MgCd2S2Te in No. 156, +1.5% biaxial strain parallel to (0001) / r²SCAN (remark: without LO-TO splitting) / highest Γ-point phonon frequency: 299 cm^-1
In3AlNP3 in Cm / PET-OMat-S (machine-learned potential) (remark: without LO-TO splitting) / highest Γ-point phonon frequency: 464 cm^-1
WSn3S3Se5 in No. 156 / r²SCAN+rVV10 (remark: without LO-TO splitting) / highest Γ-point phonon frequency: 341 cm^-1
HfMoS3Te in No. 156 / rVV10 (remark: without LO-TO splitting) / highest Γ-point phonon frequency: 369 cm^-1
LiScNiSi in No. 216, (001) biaxial strain, ε∥ = +2.4%, ε⊥ = 0 / HSE (remark: without LO-TO splitting) / highest Γ-point phonon frequency: 438 cm^-1
VB3 in No. 166 / GGA-PBEsol (remark: without LO-TO splitting) / highest Γ-point phonon frequency: 943 cm^-1
MgCd2Sn in P4/mmm, on the lattice of MgAg2Sn / r²SCAN (remark: without LO-TO splitting) / highest Γ-point phonon frequency: 235 cm^-1
Na2HgBi in No. 63, constrained to the Na2AuBi lattice / SevenNet-0 (machine-learned potential) (remark: without LO-TO splitting) / highest Γ-point phonon frequency: 151 cm^-1
CsIrSe2 in R3m / GGA-PBEsol (remark: without LO-TO splitting) / highest Γ-point phonon frequency: 217 cm^-1
Ir4As4TeSe3 in R3 / HSE (remark: without LO-TO splitting) / highest Γ-point phonon frequency: 283 cm^-1
cubic magnesium peroxide, -4.5% biaxial strain parallel to (001) / optB88-vdW (remark: without LO-TO splitting) / highest Γ-point phonon frequency: 882 cm^-1
ordered Mg0.5Cd0.25Zn0.25Te in No. 8, +1.5% strain along [010], no Poisson relaxation / GGA-PBEsol (remark: without LO-TO splitting) / highest Γ-point phonon frequency: 258 cm^-1